Computed values

A Zn atom (bonded to 4 O; 3.65 Å from the defect) at interstitial H (charge -1; as H on metal; nearest metals Ga at 1.6 Å, Zn at 2.4 Å, Ga at 3.0 Å, Ga at 3.2 Å and Zn at 3.3 Å) in a-Ga-Zn-O (cation ratio Ga:Zn = 1:1) was studied in HSE06 on r²SCAN geometries (remark: such values missed their lab check; a learned potential made the glass; usually not the lowest form at this charge), where its ⁶⁷Zn NMR quadrupolar coupling parameter C_Q equals 21.4 MHz. Within LAK on r²SCAN geometries, a Zn atom (bonded to 4 O; 3.82 Å from the defect) at an O vacancy (charge +2; the missing O was bonded to 1 In and 3 Zn; nearest metals Zn at 1.8 Å, Zn at 2.7 Å, In at 3.1 Å, Zn at 3.5 Å and Ga at 3.6 Å) in amorphous multicomponent oxide with In, Ga and Zn cations in a mole ratio of 2:1:2 (remark: such values missed their lab check; a learned potential made the glass; includes a lasting rearrangement of the glass) is found to have a ⁶⁷Zn NMR quadrupolar coupling parameter C_Q of 19.9 MHz.